{"compound": "tetragonal aluminum sulfide", "space_group": "I4_1md", "method": "LDA", "remark": "doubtful: it includes the strain energy of another functional's geometry", "formation enthalpy [eV/atom]": -1.15, "measured": "Al2S3 (P61): formation enthalpy -724 kJ/mol (single crystal, 298 K)"}
{"compound": "tetragonal Sc2PtSn", "space_group": "P4/mmm", "method": "r2SCAN", "formation enthalpy [eV/atom]": -0.95}
{"compound": "L10 TaIr", "method": "r2SCAN+SOC", "formation enthalpy [eV/atom]": -0.65}
{"compound": "InAt3", "space_group": "C2/m", "method": "r2SCAN+D3(BJ)", "formation enthalpy [eV/atom]": -0.73}